Simulation summary

When an intermediate of the gas-phase oxidative addition Pt(acac)2 + CH4 → PtH(acac)2(CH3) (singlet, with both the old and the new bonds; acac: acetylacetonate) is calculated with ωB97X-D3(BJ), the entropy at 298 K and 1 bar relative to the separated reactants is -100.8 J/(mol K) and the total Hirshfeld charge on the first reactant's atoms is -0.10 e.
We ran ωB97X-D3(BJ) on the product complex of the gas-phase abstraction In(CH3)3 + O → In(CH2)(CH3)2 + OH (triplet) and found that its entropy at 298 K and 1 bar relative to the separated reactants is -91.7 J/(mol K), its In-O distance (additional bond between the two reactants) is 2.01 Å, its In-O Mayer bond order (additional bond between the two reactants) is 0.96, its total Hirshfeld charge on the first reactant's atoms is 0.47 e and its net spin population on the first reactant's atoms is 1.97.
We ran ωB97X-D3(BJ) on an intermediate of the gas-phase ligand exchange Pt(CH3)3Cp + Zn(C2H5)2 → Pt(C2H5)(CH3)2Cp + Zn(C2H5)(CH3) (singlet state, old and new bonds both present) and found that its entropy at 298 K and 1 bar relative to the separated reactants is -206.2 J/(mol K), its Pt-Zn distance (additional bond between the two reactants) is 2.47 Å, its Pt-Zn Mayer bond order (additional bond between the two reactants) is 0.20, its Pt-C distance (additional bond between the two reactants) is 2.49 Å, its Pt-C Mayer bond order (additional bond between the two reactants) is 0.17 and its Pt-H distance (additional bond between the two reactants) is 2.05 Å.
When an intermediate of the gas-phase ligand exchange ScBr3 + SiH2Cl2 → ScHBr2 + SiHBrCl2 (singlet, with both the old and the new bonds) is calculated with ωB97X-D3(BJ), the entropy at 298 K and 1 bar relative to the separated reactants is -164.5 J/(mol K), the Sc-Si distance (additional bond between the two reactants) is 2.83 Å, the Sc-Si Mayer bond order (additional bond between the two reactants) is 0.21, the Sc-Cl distance (additional bond between the two reactants) is 2.55 Å, the Sc-Cl Mayer bond order (additional bond between the two reactants) is 0.49 and the total Hirshfeld charge on the first reactant's atoms is -0.02 e.
We ran ωB97X-D3(BJ) on an intermediate in the Ir(SiCl3)(CO)3 + SiCl4 channel of the gas-phase IrCl(CO)3 + Si2Cl6 reaction (singlet state, reacting bonds present: old Ir–Cl and new Ir–Si only) and found that its entropy at 298 K and 1 bar relative to the separated reactants is -194.7 J/(mol K), its Ir-Si distance (additional bond between the two reactants) is 2.40 Å, its Ir-Si Mayer bond order (additional bond between the two reactants) is 0.74, its Cl-Si distance (additional bond between the two reactants) is 4.77 Å, its Cl-Si Mayer bond order (additional bond between the two reactants) is 0.13 and its total Hirshfeld charge on the first reactant's atoms is 0.22 e.
We ran ωB97X-D3(BJ) on the reactant complex of the gas-phase ligand exchange Mo(CH2CHCH2)4 + Zn(C2H5)2 → Mo(CH2CHCH2)3(C2H5) + Zn(CH2CHCH2)(C2H5) (singlet) and found that its entropy at 298 K and 1 bar relative to the separated reactants is -165.9 J/(mol K) and its total Hirshfeld charge on the first reactant's atoms is 0.06 e.
We ran ωB97X-D3(BJ) on the encounter complex for gas-phase conversion of WH(CH3)5 and AlH3 into WH2(CH3)4 and AlH2(CH3) by ligand exchange (spin singlet) and found that its entropy at 298 K and 1 bar relative to the separated reactants is -179.9 J/(mol K), its W-Al distance (additional bond between the two reactants) is 2.76 Å, its W-Al Mayer bond order (additional bond between the two reactants) is 0.49, its H-Al distance (additional bond between the two reactants) is 1.70 Å, its H-Al Mayer bond order (additional bond between the two reactants) is 0.40 and its total Hirshfeld charge on the first reactant's atoms is 0.02 e.
When the product complex of the gas-phase protolysis W((CH3)3CN)2(N(CH3)2)2 + HI → W((CH3)3CN)2(N(CH3)2)I + HN(CH3)2 (spin singlet) is calculated with ωB97X-D3(BJ), the entropy at 298 K and 1 bar relative to the separated reactants is -183.2 J/(mol K) and the total Hirshfeld charge on the first reactant's atoms is 0.14 e.
When the reactant complex of the gas-phase addition MoO2(acac)2 + BH3 → MoH(O)(BH2O)(acac)2 (singlet; acac: acetylacetonate) is calculated with ωB97X-D3(BJ), the entropy at 298 K and 1 bar relative to the separated reactants is -146.0 J/(mol K) and the total Hirshfeld charge on the first reactant's atoms is 0.38 e.
We ran ωB97X-D3(BJ) on the reactant complex of the gas-phase abstraction Ru(CH3)Cp(CO)2 + O → Ru(CH2)Cp(CO)2 + OH (spin multiplicity 3) and found that its entropy at 298 K and 1 bar relative to the separated reactants is -102.4 J/(mol K), its Ru-O distance (additional bond between the two reactants) is 2.48 Å, its Ru-O Mayer bond order (additional bond between the two reactants) is 0.39, its total Hirshfeld charge on the first reactant's atoms is 0.20 e and its net spin population on the first reactant's atoms is 0.51.
We ran ωB97X-D3(BJ) on a reaction intermediate of CuCl + Ga(CH3)3 → Cu(CH3) + Ga(CH3)2Cl (ligand exchange, gas phase) (singlet state, old and new bonds both present) and found that its entropy at 298 K and 1 bar relative to the separated reactants is -145.9 J/(mol K), its Cu-Ga distance (additional bond between the two reactants) is 2.35 Å, its Cu-Ga Mayer bond order (additional bond between the two reactants) is 0.28 and its total Hirshfeld charge on the first reactant's atoms is 0.08 e.
We ran ωB97X-D3(BJ) on an intermediate of the gas-phase ligand exchange Sc(Me-amd)Cp2 + SiH3N(CH3)2 → Sc(N(CH3)2)Cp2 + SiH3N(C(CH3)(NCH3))(CH3) (singlet, with both the old and the new bonds; Me-amd: N,N'-dimethylacetamidinate) and found that its entropy at 298 K and 1 bar relative to the separated reactants is -264.1 J/(mol K) and its total Hirshfeld charge on the first reactant's atoms is 0.09 e.
We ran ωB97X-D3(BJ) on the pre-reactive complex for the protonolysis reaction Ta(CH3)3Cl2 + HCl → Ta(CH3)2Cl3 + CH4 in the gas phase (spin singlet) and found that its entropy at 298 K and 1 bar relative to the separated reactants is -109.5 J/(mol K) and its total Hirshfeld charge on the first reactant's atoms is 0.00 e.
When the encounter complex of Ti(CH3)Cl3 and CH3CH(CH3)OH in the gas-phase protolysis yielding Ti(CH3CH(CH3)O)Cl3 and CH4 (spin singlet) is calculated with ωB97X-D3(BJ), the entropy at 298 K and 1 bar relative to the separated reactants is -168.7 J/(mol K) and the total Hirshfeld charge on the first reactant's atoms is -0.24 e.
When an intermediate of the gas-phase oxidative addition Rh(EtCp)(CO) + CH4 → RhH(EtCp)(CH3)(CO) (singlet state, old and new bonds both present) is calculated with ωB97X-D3(BJ), the entropy at 298 K and 1 bar relative to the separated reactants is -130.5 J/(mol K) and the total Hirshfeld charge on the first reactant's atoms is -0.03 e.
We ran ωB97X-D3(BJ) on a reaction intermediate of Rh(CH3)F5 + Al(CH3)3 → Rh(CH3)2F4 + Al(CH3)2F (ligand exchange, gas phase) (quartet, whose only reacting bonds are the old Al-C and the new Al-F, off the path) (remark: a species has a lower, rearranged form; a species is a high-lying quartet, not what would really form) and found that its entropy at 298 K and 1 bar relative to the separated reactants is -147.1 J/(mol K).